First-principles data

| crystal | space group | system | theory | remark | result | measured |
|---|---|---|---|---|---|---|
| NaAgGa2Se4 | I-4, #82 | - | LDA | - | average volume per atom 25 Å³/atom | - |
| HfZrS2Te2 | - | Sc substituting for Hf in a sheet, 1 in 6 | r²SCAN | doubtful | work function φ 5.5 eV | - |
| CaAuInGa | Cmc21, #36 | - | r²SCAN-L | - | D(E) averaged from about 0.2 eV below to about 0.2 eV above E_F 0.323 states/eV per atom | - |
| VCr5(010) surface | Cmmm, #65 | t_film = 12.0 Å | rev-vdW-DF2 | - | work function φ 5.0 eV | - |
| nickel carbide (Ni3C) | R-3c, #167 | - | AM05 | doubtful: it includes the strain energy of another functional's geometry | formation energy from the elements 0.0 eV/atom | Ni3C (hexagonal, R-3c): formation enthalpy 36 kJ/mol (298 K) |
| titanium trisulfide (TiS3) | P21/m, #11 | substitutional Bi impurity at the S site (Bi_S) (site 2 of 3), substitution level 1/24 | r²SCAN+D3(BJ) | - | unit cell dimension a 5.008 Å; lattice constant b 3.390 Å; cell length c 8.936 Å; d_avg (doped site to nearest atom) 2.498 Å; per-atom volume change ΔV/V_0 2.111 % | - |
| Au2Cu4Sn3Bi3 | P3m1, #156 | neutral Cu vacancy defect (Vac_Cu) (site 1 of 4), 36-atom supercell | HSE12s | - | D(E) averaged from about 0.4 eV below to about 0.4 eV above E_F 0.378 states/eV per atom | - |
| CaAgGe2 | Pnma | (110) surface, 9.2 Å film | LDA | - | work function φ 4.0 eV | - |
| VSiTe | P4/nmm, #129 | nanosheet, 2-layer | r²SCAN+D3(BJ) | - | work function φ 4.6 eV | - |
| TaIrO4 | C2/m, #12 | - | GGA-PBEsol | - | theoretical energy band gap 1.1 eV | - |
| Sc3MnNi2 | P4/mmm, #123 | - | MACE-MPA-0 (machine-learned potential) | - | bulk modulus K 68 GPa | - |
| PtAg5(10-10) surface | P-62m, #189 | t_film = 17.0 Å | GGA-PBEsol | - | E_surf 1.2 J/m^2 | - |